When the (11-20) surface of CaMgAu2 in R-3m (9.3 Å film) is calculated with HSE06 hybrid DFT, the density of states within about 0.2 eV of the Fermi level is 0.368 states/eV per atom.
When a (100)-oriented monoclinic AcHO2 surface in P2_1 (4.2 Å thick) is calculated with DFT (PBEsol), the ionization energy is 4.58 eV.
We ran r2SCAN meta-GGA on a substitutional Hf impurity at the Ta site (Hf(Ta)) (site 2 of 3) in trigonal Ti3Ta3V2C4 in P3m1 (on 1 of 12 sublattice sites) and found that its lattice constant a is 3.088 Å, its lattice constant c is 18.90 Å, its mean distance from the doped site to its 6 nearest neighbours is 2.259 Å and its change in volume per atom is 0.668 %.
We ran HSE12s on a (110)-oriented tetragonal LaCoPdSb2 surface in P4/nmm (6.8 Å thick) and found that its work function is 4.26 eV.
When a (111)-oriented cubic VMo surface in Fd-3m (10.5 Å thick) is calculated with HSE06 hybrid DFT, the density of states within about 0.2 eV of the Fermi level is 0.760 states/eV per atom.
We ran DFT (PBEsol) on a neutral Mn-on-Hf antisite (Mn(Hf)) (20-fold site) in monoclinic Hf3Cr2Mn7 in C2/m (supercell size: 36 atoms) (remark: doubtful) and found that its density of states within about 0.4 eV of the Fermi level is 1.262 states/eV per atom, its spin polarisation near the Fermi level is 12.79 %, its net spin moment of the cell is 5.375 μB and its largest spin moment on one atom is 3.349 μB.
We ran r2SCAN meta-GGA on a neutral Al-on-Sc antisite in Sc3Co2Al4 in P-6 (27-atom cell) and found that its density of states within about 0.4 eV of the Fermi level is 0.446 states/eV per atom, its spin polarisation near the Fermi level is -3.33 %, its net spin moment of the cell is 1.894 μB and its largest spin moment on one atom is 0.804 μB.
When a neutral Cd-on-Te antisite (site 4 of 7) in Pb3CdSn3Te7 in P1 (28-atom cell) is calculated with r2SCAN meta-GGA, the calculated gap between filled and empty levels is 0.000 eV.